Computed values

r²SCAN run on KCuSe (space group P63/mmc) finished: static dielectric constant = 10
r²SCAN run on Y2O2(O2) (space group C2/m) finished: static dielectric constant = 12
r²SCAN run on CaCuScTeSe2 (space group Cmcm) finished: static dielectric constant = 20
r2SCAN and r2SCAN+rVV10 run on ZrSeS (space group P3m1) finished: static dielectric constant = 33
r2SCAN and r2SCAN+rVV10 run on Hg₃Te₂Cl₂ (space group I2₁3) finished: static dielectric constant = 21
r2SCAN and r2SCAN+rVV10 run on MgAl₂Se₄ (space group I4̄2m) finished: static dielectric constant = 7
r²SCAN run on Ta₂O₅ (space group Cm) finished: static dielectric constant = 29; vs measured: Ta2O5 (phase not stated): static permittivity = 25 (bulk material)
r²SCAN run on HfZr₂Ni₄Sb₄ (space group I4̄2m) finished: static dielectric constant = 22
r²SCAN run on Ir2S3 (space group Pbcn) finished: static dielectric constant = 18
r²SCAN run on Cs3(NH3)4F3 (space group I-43d) finished: static dielectric constant = 7
r2SCAN and r2SCAN+rVV10 run on Cu₂InGaTe₂Se₂ (space group C2) finished: static dielectric constant = 14
r2SCAN and HSE06 run on Na₅GdMo₄O₁₆ (space group I4₁/a) finished: static dielectric constant = 8
r²SCAN run on Ba₂YBiO₆ (space group C2/m) finished: static dielectric constant = 23
r2SCAN and r2SCAN+rVV10 run on LaYS₃ (space group Pnma) finished: static dielectric constant = 19
r²SCAN run on La2Ti2O7 (space group Cmc21) finished: static dielectric constant = 59; vs measured: La2Ti2O7 (P21): static permittivity = 50 (ceramic)
r²SCAN run on AgAlP₂S₆ (space group Fdd2) finished: static dielectric constant = 10